Relaxed structures from a DFT study of the reaction Ta(NMe2)5 → Ta(NMe2)4* + NMe2* (dissociative adsorption) on bare Rh(111)

They can include metastable forms and reference structures, such as a clean host or a free molecule. Learned potentials proposed many of the starting structures, and made any amorphous part.

A slab (C10H30N5Rh64Ta, net moment 2.2 μB), relaxed in r2SCAN+rVV10 with the first 32 atoms held:
110
Lattice="10.7142 0 0 -5.3571 9.2788 0 0 0 27.5" pbc="T T F"
Rh 0 1.546 6
Rh 2.679 1.546 6
Rh 5.357 1.546 6
Rh 8.036 1.546 6
Rh -1.339 3.866 6
Rh 1.339 3.866 6
Rh 4.018 3.866 6
Rh 6.696 3.866 6
Rh -2.679 6.186 6
Rh 0 6.186 6
Rh 2.679 6.186 6
Rh 5.357 6.186 6
Rh -4.018 8.506 6
Rh -1.339 8.506 6
Rh 1.339 8.506 6
Rh 4.018 8.506 6
Rh 1.339 0.773 8.187
Rh 4.018 0.773 8.187
Rh 6.696 0.773 8.187
Rh 9.375 0.773 8.187
Rh 0 3.093 8.187
Rh 2.679 3.093 8.187
Rh 5.357 3.093 8.187
Rh 8.036 3.093 8.187
Rh -1.339 5.413 8.187
Rh 1.339 5.413 8.187
Rh 4.018 5.413 8.187
Rh 6.696 5.413 8.187
Rh -2.679 7.732 8.187
Rh 0 7.732 8.187
Rh 2.679 7.732 8.187
Rh 5.357 7.732 8.187
Rh 2.682 0.011 10.322
Rh 5.369 0.011 10.324
Rh 8.033 0.025 10.344
Rh 10.705 0.004 10.319
Rh 1.332 2.321 10.32
Rh 4.034 2.328 10.345
Rh -0.002 4.633 10.329
Rh 8.022 4.633 10.327
Rh 6.691 6.95 10.314
Rh -1.338 6.966 10.324
Rh 1.348 6.967 10.327
Rh 4.02 6.951 10.328
Rh 6.693 2.331 10.417
Rh 9.34 2.316 10.376
Rh 2.705 4.62 10.356
Rh 5.368 4.614 10.406
Rh -2.683 6.23 12.439
Rh -0.006 1.526 12.479
Rh 2.657 1.539 12.46
Rh -1.326 3.868 12.474
Rh 1.331 3.871 12.47
Rh 0.013 6.194 12.466
Rh 2.674 6.182 12.472
Rh 5.346 6.202 12.483
Rh -4.031 8.51 12.47
Rh -1.344 8.508 12.475
Rh 1.331 8.494 12.474
Rh 4.035 8.502 12.473
Rh 5.334 1.545 12.575
Rh 4 3.843 12.691
Rh 8.018 1.506 12.77
Rh 6.712 3.912 12.8
H -1.422 3.488 14.348
H 3.717 0.17 14.365
H -1.619 5.321 14.426
H 1.234 8.698 14.527
H 2.743 1.832 14.711
H 3.013 8.414 14.701
H 1.791 3.329 14.803
N 3.893 3.628 14.798
N 7.325 4.225 14.818
C -1.937 4.348 14.846
H 6.91 6.314 14.752
N 7.782 1.165 14.908
H 4.299 5.713 14.94
Ta 5.936 2.482 15.025
H 2.604 5.28 15.085
C 2.155 9.008 15.057
C 2.714 2.833 15.154
H 9.82 0.732 15.292
H -0.797 8.149 15.256
C 3.625 4.966 15.355
C -1.259 9.146 15.354
C 6.862 5.473 15.464
C 9.006 1.337 15.714
H 9.345 2.359 15.769
H 5.855 5.374 15.839
N 5.021 0.844 15.892
H -1.534 4.342 15.87
H -2.141 9.028 16.005
H 1.997 8.746 16.109
H 2.623 2.708 16.243
H -3.2 5.714 16.31
H 3.702 4.962 16.45
H 8.815 0.991 16.739
N 5.989 3.123 16.997
H 8.061 3.507 17.116
C 5.347 0.348 17.229
H 0.245 8.559 17.185
H 3.979 2.732 17.489
H 6.184 0.883 17.671
C 7.172 3.501 17.738
H 4.481 0.426 17.898
C 4.881 3.146 17.928
H 7.068 4.489 18.212
H 4.671 4.176 18.254
H 7.354 2.783 18.555
H 5.107 2.576 18.841

A slab (C10H30N5Rh64Ta, net moment 2.2 μB), relaxed in r2SCAN+rVV10 with the first 32 atoms held:
110
Lattice="10.7142 0 0 -5.3571 9.2788 0 0 0 27.5" pbc="T T F"
Rh 0 1.546 6
Rh 2.679 1.546 6
Rh 5.357 1.546 6
Rh 8.036 1.546 6
Rh -1.339 3.866 6
Rh 1.339 3.866 6
Rh 4.018 3.866 6
Rh 6.696 3.866 6
Rh -2.679 6.186 6
Rh 0 6.186 6
Rh 2.679 6.186 6
Rh 5.357 6.186 6
Rh -4.018 8.506 6
Rh -1.339 8.506 6
Rh 1.339 8.506 6
Rh 4.018 8.506 6
Rh 1.339 0.773 8.187
Rh 4.018 0.773 8.187
Rh 6.696 0.773 8.187
Rh 9.375 0.773 8.187
Rh 0 3.093 8.187
Rh 2.679 3.093 8.187
Rh 5.357 3.093 8.187
Rh 8.036 3.093 8.187
Rh -1.339 5.413 8.187
Rh 1.339 5.413 8.187
Rh 4.018 5.413 8.187
Rh 6.696 5.413 8.187
Rh -2.679 7.732 8.187
Rh 0 7.732 8.187
Rh 2.679 7.732 8.187
Rh 5.357 7.732 8.187
Rh 2.682 0.011 10.322
Rh 5.368 0.011 10.324
Rh 8.033 0.024 10.344
Rh 10.705 0.004 10.32
Rh 1.332 2.321 10.321
Rh 4.034 2.328 10.345
Rh -0.002 4.633 10.33
Rh 8.023 4.633 10.328
Rh 6.691 6.95 10.314
Rh -1.338 6.966 10.325
Rh 1.348 6.967 10.328
Rh 4.02 6.951 10.328
Rh 6.693 2.331 10.417
Rh 9.34 2.315 10.376
Rh 2.705 4.621 10.355
Rh 5.369 4.615 10.405
Rh -2.684 6.23 12.441
Rh -0.005 1.525 12.478
Rh 2.657 1.541 12.463
Rh -1.325 3.868 12.473
Rh 1.33 3.871 12.47
Rh 0.012 6.194 12.468
Rh 2.673 6.182 12.473
Rh 5.347 6.203 12.481
Rh -4.031 8.51 12.471
Rh -1.345 8.507 12.475
Rh 1.33 8.494 12.474
Rh 4.034 8.502 12.473
Rh 5.334 1.547 12.574
Rh 4.001 3.844 12.687
Rh 8.018 1.503 12.766
Rh 6.715 3.911 12.803
H 3.697 0.187 14.369
H -1.418 3.446 14.351
H -1.588 5.282 14.429
H 1.188 8.707 14.512
H 2.734 1.852 14.712
H 2.967 8.395 14.689
H 1.79 3.354 14.795
N 3.894 3.642 14.796
N 7.339 4.213 14.816
C -1.921 4.313 14.848
H 7.022 6.315 14.762
N 7.765 1.154 14.903
H 4.305 5.728 14.922
Ta 5.929 2.49 15.026
C 2.115 9 15.043
H 2.612 5.298 15.077
C 2.71 2.854 15.152
H 9.79 0.674 15.3
C 3.632 4.984 15.346
H -0.816 8.165 15.256
C -1.278 9.162 15.357
C 6.896 5.469 15.457
C 8.989 1.3 15.715
H 9.353 2.314 15.769
H 5.865 5.415 15.771
N 5.002 0.86 15.895
H -1.52 4.303 15.872
H -2.159 9.043 16.009
H 1.949 8.734 16.093
H 2.614 2.732 16.24
H -3.205 5.668 16.342
H 3.714 4.988 16.441
H 8.785 0.961 16.74
N 5.99 3.135 16.995
H 8.069 3.475 17.119
C 5.324 0.367 17.234
H 0.21 8.576 17.197
H 3.971 2.783 17.485
H 6.166 0.895 17.674
C 7.18 3.484 17.739
H 4.458 0.459 17.903
C 4.881 3.177 17.926
H 7.095 4.471 18.219
H 4.692 4.21 18.256
H 7.346 2.758 18.553
H 5.095 2.598 18.836

A slab (C10H30N5Rh64Ta, net moment 1.9 μB), relaxed in r2SCAN+rVV10 with the first 32 atoms held:
110
Lattice="10.7142 0 0 -5.3571 9.2788 0 0 0 27.5" pbc="T T F"
Rh 0 1.546 6
Rh 2.679 1.546 6
Rh 5.357 1.546 6
Rh 8.036 1.546 6
Rh -1.339 3.866 6
Rh 1.339 3.866 6
Rh 4.018 3.866 6
Rh 6.696 3.866 6
Rh -2.679 6.186 6
Rh 0 6.186 6
Rh 2.679 6.186 6
Rh 5.357 6.186 6
Rh -4.018 8.506 6
Rh -1.339 8.506 6
Rh 1.339 8.506 6
Rh 4.018 8.506 6
Rh 1.339 0.773 8.187
Rh 4.018 0.773 8.187
Rh 6.696 0.773 8.187
Rh 9.375 0.773 8.187
Rh 0 3.093 8.187
Rh 2.679 3.093 8.187
Rh 5.357 3.093 8.187
Rh 8.036 3.093 8.187
Rh -1.339 5.413 8.187
Rh 1.339 5.413 8.187
Rh 4.018 5.413 8.187
Rh 6.696 5.413 8.187
Rh -2.679 7.732 8.187
Rh 0 7.732 8.187
Rh 2.679 7.732 8.187
Rh 5.357 7.732 8.187
Rh 0.006 0.001 10.327
Rh 8.029 0.001 10.328
Rh 1.364 2.313 10.348
Rh 9.374 2.316 10.342
Rh 0.007 4.631 10.319
Rh 2.69 4.624 10.322
Rh 5.347 4.62 10.333
Rh 8.019 4.628 10.336
Rh -1.343 6.97 10.324
Rh 1.336 6.959 10.325
Rh 4.017 6.952 10.335
Rh 6.694 6.959 10.333
Rh 2.687 0.024 10.352
Rh 5.349 0.02 10.355
Rh 4.034 2.308 10.43
Rh 6.681 2.313 10.353
Rh 0.004 1.544 12.488
Rh 8.05 1.545 12.489
Rh -1.337 3.883 12.478
Rh 1.33 3.879 12.461
Rh 6.694 3.885 12.495
Rh -2.668 6.178 12.485
Rh -0.016 6.181 12.469
Rh 2.683 6.188 12.485
Rh 5.348 6.18 12.495
Rh -4.027 8.488 12.473
Rh -1.346 8.483 12.478
Rh 1.333 8.475 12.47
Rh 4.024 8.491 12.473
Rh 4.006 3.853 12.581
Rh 2.663 1.544 12.711
Rh 5.381 1.544 12.861
H 8.089 0.985 14.31
H 1.515 4.472 14.457
H 0.319 1.282 14.617
H 4.807 5.77 14.615
H 1.083 8.521 14.569
H 7.612 2.742 14.682
H 2.455 5.95 14.73
H 6.592 5.964 14.749
H -1.956 8.799 14.728
N 2.438 1.416 14.795
N 6.044 1.323 14.876
C 7.45 1.698 14.936
H -3.711 8.724 14.873
H 0.926 2.884 15.123
C 2.543 0.01 15.195
C 1.097 1.82 15.217
Ta 4.341 2.783 15.155
C 2.055 5.031 15.239
C 5.684 5.587 15.259
C 0.64 9.206 15.329
H -0.369 8.873 15.533
N 5.823 4.182 15.585
H 7.879 1.505 15.931
N 3.078 4.263 15.873
H 1.291 5.383 15.95
H 7.834 4.456 16.188
H 5.557 6.21 16.157
H 1.248 9.067 16.228
H 0.912 1.515 16.255
H -2.728 9.196 16.286
C 6.869 4.105 16.589
H 7.004 3.101 16.972
H 3.569 5.972 17.021
N 4.257 1.966 17.05
C 3.364 4.903 17.155
H 6.267 1.38 17.356
H 2.254 2.525 17.392
H 6.625 4.755 17.444
H 4.221 4.444 17.644
H 2.497 4.83 17.825
C 5.313 1.408 17.869
C 3.064 1.995 17.881
H 2.724 0.977 18.128
H 5.074 0.384 18.196
H 5.447 2.008 18.783
H 3.27 2.492 18.84

A slab (C10H30N5Rh64Ta, net moment 0.8 μB), relaxed in r2SCAN+rVV10 with the first 32 atoms held:
110
Lattice="10.7142 0 0 -5.3571 9.2788 0 0 0 27.5" pbc="T T F"
Rh 0 1.546 6
Rh 2.679 1.546 6
Rh 5.357 1.546 6
Rh 8.036 1.546 6
Rh -1.339 3.866 6
Rh 1.339 3.866 6
Rh 4.018 3.866 6
Rh 6.696 3.866 6
Rh -2.679 6.186 6
Rh 0 6.186 6
Rh 2.679 6.186 6
Rh 5.357 6.186 6
Rh -4.018 8.506 6
Rh -1.339 8.506 6
Rh 1.339 8.506 6
Rh 4.018 8.506 6
Rh 1.339 0.773 8.187
Rh 4.018 0.773 8.187
Rh 6.696 0.773 8.187
Rh 9.375 0.773 8.187
Rh 0 3.093 8.187
Rh 2.679 3.093 8.187
Rh 5.357 3.093 8.187
Rh 8.036 3.093 8.187
Rh -1.339 5.413 8.187
Rh 1.339 5.413 8.187
Rh 4.018 5.413 8.187
Rh 6.696 5.413 8.187
Rh -2.679 7.732 8.187
Rh 0 7.732 8.187
Rh 2.679 7.732 8.187
Rh 5.357 7.732 8.187
Rh 2.679 0 10.335
Rh 8.035 0 10.343
Rh 10.713 0.001 10.338
Rh -1.34 2.319 10.337
Rh 1.341 2.32 10.339
Rh 4.02 2.322 10.344
Rh 6.695 2.32 10.337
Rh -2.678 4.64 10.337
Rh 0.003 4.64 10.336
Rh 2.679 4.641 10.343
Rh -1.339 6.961 10.34
Rh 1.339 6.962 10.344
Rh 4.017 6.958 10.338
Rh 6.696 6.957 10.338
Rh 5.355 4.637 10.352
Rh 0.002 9.277 10.351
Rh -0.001 1.546 12.505
Rh 2.669 1.542 12.492
Rh 5.354 1.546 12.494
Rh 8.041 1.55 12.491
Rh -1.331 3.867 12.491
Rh 1.326 3.865 12.5
Rh 4.011 3.865 12.535
Rh 6.703 3.869 12.503
Rh -2.681 6.186 12.499
Rh -0.005 6.177 12.497
Rh 2.678 6.186 12.492
Rh 5.36 6.194 12.499
Rh -4.029 8.502 12.492
Rh -1.349 8.499 12.505
Rh 1.342 8.505 12.534
Rh 4.027 8.506 12.5
H 3.6 3.799 14.446
H 1.768 8.595 14.458
H 7.293 4.081 14.923
H -1.917 8.342 14.931
H 3.009 0.78 14.99
H 7.724 2.363 14.984
H 5.185 4.163 15.235
H 0.19 8.243 15.262
C 4.136 3.98 15.443
C 1.24 8.428 15.459
H 8.812 0.482 15.596
H 1.92 2.656 15.613
C 7.638 3.264 15.596
C -2.262 9.16 15.604
H 3.659 4.902 15.806
H 1.718 7.512 15.836
H 8.646 3.56 15.925
H -3.27 8.863 15.934
N 6.82 0.28 16.305
N 3.917 2.862 16.303
C 8.253 0.405 16.544
C 2.486 2.742 16.556
N 3.999 0.084 16.705
N 6.735 3.062 16.699
H 6.332 5.137 16.897
H -0.969 7.287 16.919
Ta 5.37 1.572 16.983
H 8.479 1.283 17.146
H 2.118 3.641 17.069
H 3.269 8.79 17.063
H 2.264 1.87 17.167
C 6.655 4.275 17.5
C -1.284 8.156 17.515
H 7.642 4.526 17.914
H -2.271 7.915 17.935
H 5.952 4.155 18.325
H -0.576 8.278 18.336
N 5.371 1.576 18.953
H 3.28 1.55 19.135
H 7.462 1.592 19.128
C 4.169 1.591 19.763
C 6.575 1.562 19.76
H 4.145 0.728 20.443
H 6.624 0.657 20.381
H 6.605 2.43 20.432
H 4.118 2.5 20.377

A slab (C10H30N5Rh64Ta, net moment 2.5 μB), relaxed in r2SCAN+rVV10 with the first 32 atoms held:
110
Lattice="10.7142 0 0 -5.3571 9.2788 0 0 0 27.5" pbc="T T F"
Rh 0 1.546 6
Rh 2.679 1.546 6
Rh 5.357 1.546 6
Rh 8.036 1.546 6
Rh -1.339 3.866 6
Rh 1.339 3.866 6
Rh 4.018 3.866 6
Rh 6.696 3.866 6
Rh -2.679 6.186 6
Rh 0 6.186 6
Rh 2.679 6.186 6
Rh 5.357 6.186 6
Rh -4.018 8.506 6
Rh -1.339 8.506 6
Rh 1.339 8.506 6
Rh 4.018 8.506 6
Rh 1.339 0.773 8.187
Rh 4.018 0.773 8.187
Rh 6.696 0.773 8.187
Rh 9.375 0.773 8.187
Rh 0 3.093 8.187
Rh 2.679 3.093 8.187
Rh 5.357 3.093 8.187
Rh 8.036 3.093 8.187
Rh -1.339 5.413 8.187
Rh 1.339 5.413 8.187
Rh 4.018 5.413 8.187
Rh 6.696 5.413 8.187
Rh -2.679 7.732 8.187
Rh 0 7.732 8.187
Rh 2.679 7.732 8.187
Rh 5.357 7.732 8.187
Rh 10.712 0 10.331
Rh 1.34 2.313 10.333
Rh 6.691 2.307 10.345
Rh -0.006 4.641 10.329
Rh 2.684 4.642 10.328
Rh 5.353 4.626 10.332
Rh 8.03 4.637 10.327
Rh -4.015 6.96 10.326
Rh -1.323 6.987 10.347
Rh 4.008 6.964 10.326
Rh 2.711 0 10.352
Rh 5.366 0.003 10.381
Rh 8.024 0.008 10.354
Rh 4.013 2.336 10.36
Rh 9.346 2.304 10.361
Rh 1.353 6.946 10.353
Rh -0.002 1.535 12.485
Rh 2.67 1.552 12.483
Rh 1.285 3.838 12.466
Rh -1.348 3.876 12.477
Rh 6.689 3.875 12.476
Rh -2.67 6.19 12.472
Rh 0.012 6.177 12.473
Rh 5.4 6.221 12.452
Rh -4.012 8.513 12.478
Rh 4.029 8.516 12.485
Rh 5.347 1.591 12.579
Rh 3.964 3.881 12.595
Rh 2.702 6.163 12.59
Rh 1.393 8.47 12.567
Rh 8.02 1.551 12.666
Rh -1.331 8.506 12.701
N 3.355 5.047 14.241
H 1.745 3.696 14.62
H 4.966 6.406 14.574
Ta 5.839 0.325 14.778
N 7.805 1.593 14.753
H 6.716 3.404 14.766
H -2.21 6.454 14.773
N -1.39 8.408 14.811
H 8.49 3.597 14.885
H 9.334 0.15 15.008
H 2.578 0.723 14.982
C 4.499 5.516 15.041
H -0.438 6.523 14.964
H -3.494 8.387 15.032
H 3.721 2.523 15.131
C 2.213 4.597 15.059
H 5.265 4.746 15.122
H 1.446 5.371 15.118
H 2.995 7.611 15.109
H -0.845 1.826 15.15
C 7.632 2.977 15.196
C -1.376 7.009 15.244
C -2.625 8.988 15.348
C 9.046 1.131 15.38
H 4.201 5.813 16.05
H 2.521 4.332 16.075
C 2.578 7.648 16.116
N 1.315 8.339 16.117
C 4.069 2.443 16.163
N 5.204 1.559 16.253
H 7.558 3.031 16.289
H -1.516 6.94 16.33
H -2.59 8.997 16.448
H 8.926 1.087 16.474
H 4.352 3.444 16.507
H 2.43 6.624 16.469
H 3.234 2.109 16.8
H 3.305 8.114 16.798
H 0.464 6.926 17.427
C 0.624 8.01 17.357
H -0.342 8.508 17.428
H 6.759 1.173 17.626
C 5.819 1.717 17.559
H 6.021 2.778 17.76
H 1.227 8.301 18.228
H 5.153 1.367 18.361

A slab (C10H30N5Rh64Ta, net moment 2.2 μB), relaxed in r2SCAN+rVV10 with the first 32 atoms held:
110
Lattice="10.7142 0 0 -5.3571 9.2788 0 0 0 27.5" pbc="T T F"
Rh 0 1.546 6
Rh 2.679 1.546 6
Rh 5.357 1.546 6
Rh 8.036 1.546 6
Rh -1.339 3.866 6
Rh 1.339 3.866 6
Rh 4.018 3.866 6
Rh 6.696 3.866 6
Rh -2.679 6.186 6
Rh 0 6.186 6
Rh 2.679 6.186 6
Rh 5.357 6.186 6
Rh -4.018 8.506 6
Rh -1.339 8.506 6
Rh 1.339 8.506 6
Rh 4.018 8.506 6
Rh 1.339 0.773 8.187
Rh 4.018 0.773 8.187
Rh 6.696 0.773 8.187
Rh 9.375 0.773 8.187
Rh 0 3.093 8.187
Rh 2.679 3.093 8.187
Rh 5.357 3.093 8.187
Rh 8.036 3.093 8.187
Rh -1.339 5.413 8.187
Rh 1.339 5.413 8.187
Rh 4.018 5.413 8.187
Rh 6.696 5.413 8.187
Rh -2.679 7.732 8.187
Rh 0 7.732 8.187
Rh 2.679 7.732 8.187
Rh 5.357 7.732 8.187
Rh 2.695 0.008 10.348
Rh 8.026 0.003 10.314
Rh -1.332 2.319 10.319
Rh 1.357 2.323 10.323
Rh 6.681 2.312 10.322
Rh 0.012 4.643 10.329
Rh 2.7 4.623 10.346
Rh 8.031 4.643 10.325
Rh 4.016 6.949 10.322
Rh 1.333 6.965 10.334
Rh 6.694 6.952 10.322
Rh -5.345 9.275 10.326
Rh 5.337 0.015 10.4
Rh 4.025 2.31 10.414
Rh 5.337 4.612 10.372
Rh -1.341 6.991 10.361
Rh 8.073 1.532 12.431
Rh 0 1.546 12.471
Rh -1.329 3.873 12.467
Rh 1.328 3.865 12.472
Rh 6.707 3.878 12.468
Rh -2.679 6.169 12.468
Rh -0.004 6.181 12.483
Rh 2.686 6.194 12.477
Rh 5.338 6.183 12.479
Rh -4.036 8.49 12.465
Rh 1.343 8.482 12.483
Rh 4.012 8.493 12.471
Rh 2.664 1.53 12.576
Rh 5.404 1.542 12.74
Rh -1.375 8.491 12.739
Rh 3.994 3.865 12.768
H 0.603 1.012 14.37
H 7.913 2.59 14.547
H 6.557 3.761 14.495
H -3.871 8.607 14.543
H 1.534 3.79 14.6
H 1.06 8.917 14.673
N 5.995 1.713 14.754
H 2.247 5.431 14.752
H -3.215 6.967 14.818
N -1.748 8.507 14.842
N 3.657 3.851 14.904
Ta 3.763 1.566 15.01
C 6.919 2.826 14.963
H -1.106 6.505 15.045
H 7.791 0.634 15.117
C 2.304 4.389 15.111
C -3.112 8.029 15.095
H 4.37 5.819 15.215
C 6.71 0.521 15.252
H -0.004 2.414 15.296
C 0.57 1.477 15.369
H 0.146 7.678 15.43
C -0.914 7.484 15.509
H 5.543 4.577 15.634
C 4.491 4.816 15.647
N 1.901 1.691 15.899
H -0.005 0.791 16.012
H 7.08 3.045 16.026
H 2.048 4.398 16.177
H -3.382 8.129 16.156
H 6.483 0.334 16.306
H -1.178 7.409 16.569
H 4.159 4.853 16.694
N 4.349 1.281 16.98
H 5.58 2.986 17.11
H 0.91 2.978 17.246
C 1.674 2.19 17.256
H -2.342 9.01 17.483
C 5.27 2.132 17.7
H 2.579 2.596 17.699
C 3.833 0.304 17.913
H 1.286 1.394 17.905
H 6.171 1.598 18.046
H -0.735 8.881 18.223
H 4.784 2.532 18.606
H 3.463 0.781 18.833

A slab (C10H30N5Rh64Ta, net moment 2.2 μB), relaxed in r2SCAN+rVV10 with the first 32 atoms held:
110
Lattice="10.7142 0 0 -5.3571 9.2788 0 0 0 27.5" pbc="T T F"
Rh 0 1.546 6
Rh 2.679 1.546 6
Rh 5.357 1.546 6
Rh 8.036 1.546 6
Rh -1.339 3.866 6
Rh 1.339 3.866 6
Rh 4.018 3.866 6
Rh 6.696 3.866 6
Rh -2.679 6.186 6
Rh 0 6.186 6
Rh 2.679 6.186 6
Rh 5.357 6.186 6
Rh -4.018 8.506 6
Rh -1.339 8.506 6
Rh 1.339 8.506 6
Rh 4.018 8.506 6
Rh 1.339 0.773 8.187
Rh 4.018 0.773 8.187
Rh 6.696 0.773 8.187
Rh 9.375 0.773 8.187
Rh 0 3.093 8.187
Rh 2.679 3.093 8.187
Rh 5.357 3.093 8.187
Rh 8.036 3.093 8.187
Rh -1.339 5.413 8.187
Rh 1.339 5.413 8.187
Rh 4.018 5.413 8.187
Rh 6.696 5.413 8.187
Rh -2.679 7.732 8.187
Rh 0 7.732 8.187
Rh 2.679 7.732 8.187
Rh 5.357 7.732 8.187
Rh 2.682 0.011 10.322
Rh 5.368 0.012 10.325
Rh 8.033 0.025 10.344
Rh 10.705 0.005 10.319
Rh 1.332 2.321 10.321
Rh 4.034 2.329 10.345
Rh -0.003 4.633 10.331
Rh 8.023 4.634 10.328
Rh 6.691 6.949 10.314
Rh -1.338 6.967 10.325
Rh 1.348 6.966 10.327
Rh 4.02 6.951 10.327
Rh 6.693 2.331 10.415
Rh 9.34 2.315 10.377
Rh 2.705 4.62 10.355
Rh 5.369 4.615 10.405
Rh -2.683 6.23 12.442
Rh -0.003 1.524 12.479
Rh 2.658 1.54 12.46
Rh -1.325 3.866 12.475
Rh 1.332 3.871 12.471
Rh 0.012 6.195 12.467
Rh 2.673 6.181 12.471
Rh 5.347 6.202 12.482
Rh -4.032 8.508 12.471
Rh -1.346 8.508 12.474
Rh 1.329 8.494 12.475
Rh 4.036 8.5 12.472
Rh 5.332 1.548 12.575
Rh 4.002 3.847 12.689
Rh 8.017 1.5 12.763
Rh 6.714 3.91 12.802
H -1.433 3.4 14.337
H 3.682 0.205 14.372
H -1.568 5.242 14.413
H 1.143 8.719 14.494
H 2.719 1.883 14.727
H 2.92 8.378 14.678
H 1.795 3.396 14.81
N 3.901 3.657 14.8
N 7.345 4.204 14.818
C -1.913 4.279 14.836
H 7.049 6.31 14.759
N 7.746 1.144 14.897
H 4.347 5.735 14.917
Ta 5.92 2.497 15.03
C 2.075 8.994 15.028
H 2.647 5.333 15.084
C 2.709 2.885 15.164
H 9.754 0.618 15.314
C 3.663 5.004 15.347
H -0.854 8.182 15.277
C -1.305 9.185 15.366
C 6.929 5.468 15.462
C 8.967 1.269 15.717
H 9.357 2.274 15.762
H 5.905 5.427 15.8
N 4.985 0.875 15.904
H -1.5 4.265 15.856
H -2.191 9.081 16.013
H 1.897 8.725 16.076
H 2.618 2.769 16.253
H -3.15 5.666 16.331
H 3.753 5.008 16.441
H 8.748 0.947 16.745
N 5.994 3.142 16.999
H 8.076 3.466 17.117
C 5.304 0.379 17.243
H 0.181 8.586 17.206
H 3.974 2.807 17.495
H 6.15 0.901 17.682
C 7.188 3.486 17.739
H 4.439 0.477 17.912
C 4.889 3.193 17.933
H 7.112 4.475 18.215
H 4.709 4.227 18.264
H 7.35 2.762 18.556
H 5.1 2.612 18.843

A slab (C10H30N5Rh64Ta, net moment 2.2 μB), relaxed in r2SCAN+rVV10 with the first 32 atoms held:
110
Lattice="10.7142 0 0 -5.3571 9.2788 0 0 0 27.5" pbc="T T F"
Rh 0 1.546 6
Rh 2.679 1.546 6
Rh 5.357 1.546 6
Rh 8.036 1.546 6
Rh -1.339 3.866 6
Rh 1.339 3.866 6
Rh 4.018 3.866 6
Rh 6.696 3.866 6
Rh -2.679 6.186 6
Rh 0 6.186 6
Rh 2.679 6.186 6
Rh 5.357 6.186 6
Rh -4.018 8.506 6
Rh -1.339 8.506 6
Rh 1.339 8.506 6
Rh 4.018 8.506 6
Rh 1.339 0.773 8.187
Rh 4.018 0.773 8.187
Rh 6.696 0.773 8.187
Rh 9.375 0.773 8.187
Rh 0 3.093 8.187
Rh 2.679 3.093 8.187
Rh 5.357 3.093 8.187
Rh 8.036 3.093 8.187
Rh -1.339 5.413 8.187
Rh 1.339 5.413 8.187
Rh 4.018 5.413 8.187
Rh 6.696 5.413 8.187
Rh -2.679 7.732 8.187
Rh 0 7.732 8.187
Rh 2.679 7.732 8.187
Rh 5.357 7.732 8.187
Rh 8.029 0.002 10.31
Rh -1.334 2.321 10.322
Rh 1.359 2.323 10.32
Rh 6.678 2.312 10.335
Rh 0.008 4.643 10.327
Rh 2.699 4.624 10.336
Rh 8.027 4.645 10.331
Rh 1.332 6.965 10.333
Rh 4.018 6.95 10.32
Rh 6.696 6.955 10.327
Rh -5.342 9.277 10.327
Rh 2.696 0.011 10.357
Rh 5.337 0.008 10.383
Rh 4.029 2.308 10.412
Rh 5.335 4.613 10.373
Rh -1.344 6.991 10.367
Rh 8.081 1.555 12.432
Rh 0.003 1.543 12.47
Rh -1.341 3.873 12.477
Rh 1.326 3.875 12.461
Rh 6.71 3.872 12.484
Rh -2.68 6.167 12.48
Rh -0.009 6.176 12.483
Rh 2.688 6.191 12.467
Rh 5.344 6.18 12.481
Rh -4.031 8.501 12.478
Rh 1.345 8.47 12.466
Rh 4.03 8.494 12.461
Rh 2.671 1.557 12.573
Rh 5.413 1.527 12.738
Rh 3.997 3.863 12.746
Rh -1.366 8.49 12.759
H 0.613 2.079 14.374
H 7.903 0.448 14.536
H 1.498 3.775 14.544
H 1.175 8.569 14.485
H -3.836 8.613 14.567
N 5.996 1.346 14.747
H 6.39 3.425 14.726
H -3.141 6.959 14.735
H 2.165 5.409 14.823
N 3.619 3.859 14.858
N -1.716 8.526 14.891
C 6.907 0.221 14.952
Ta 3.77 1.546 15.014
H 7.803 2.43 15.016
H 4.328 5.844 15.018
C 2.257 4.347 15.101
C -3.075 8.003 15.085
C 6.734 2.525 15.24
H -1.026 6.551 15.225
H 0.001 0.694 15.32
C 0.579 1.629 15.379
H 5.51 4.639 15.525
C 4.456 4.877 15.529
C -0.902 7.557 15.651
H 0.153 7.786 15.652
N 1.911 1.418 15.91
H 0.007 2.326 16.013
H 1.71 9.275 16.014
H -3.346 8.005 16.148
H 1.981 4.248 16.161
H 6.595 2.658 16.318
H 4.134 5.006 16.568
H -1.247 7.531 16.694
N 4.369 1.811 16.981
H 5.598 0.104 17.112
H 0.92 0.13 17.257
C 1.687 0.915 17.265
H 3.037 3.362 17.483
H 2.592 0.505 17.705
C 5.277 0.951 17.707
H 1.302 1.71 17.918
C 3.856 2.792 17.912
H 6.171 1.482 18.076
H 4.648 3.495 18.214
H 4.776 0.541 18.599
H 3.491 2.318 18.836
